Sc2H2FBr3 [P3m1] / rev-vdW-DF2 / calculated E_g: 2.9 eV
cubic BaSrCrSnO6 [F-43m], -3% biaxial strain in the (001) plane / MS0 / magnetization M: 0.2 μB per atom
Mg2Cu4SiGeS6Se2 [Cm], at 10 GPa / DFT (r2SCAN) / average electron effective mass: 0.37 m_0
rhombohedral SnSe2 [R-3m] / TPSS (remark: doubtful: it includes the strain energy of another functional's geometry) / E_f: -0.4 eV per atom [measured: SnSe2 (P-3m1): formation enthalpy = -124.7 kJ/mol (298 K)]
tetragonal WO3 [P4/nmm], +6.75% shear strain between [100] and [001] / r2SCAN50 / calculated E_g: 4.7 eV [measured: unstrained WO3 (phase not stated): band gap = 2.8 eV (orthorhombic)]
orthorhombic MoReS4 [Pmmn] / DFT (LDA) (remark: doubtful: it includes the strain energy of another functional's geometry) / E_f: -0.8 eV per atom
cubic Ag3AsSe4 [P-43m] / DFT (LDA) / cell volume per atom: 24 A^3/atom
scheelite-type BaMoO4 [I41/a], +3% uniaxial strain along [100] / vdW-DF2 / calculated smallest valence-to-conduction band gap at the same k-point: 4.016 eV [measured: unstrained BaMoO4 (scheelite, I41/a): optical gap = 4.5 eV (powder, ball-milled 5 h at 500 rpm, crystallite size 24 nm, UV-Vis absorption)]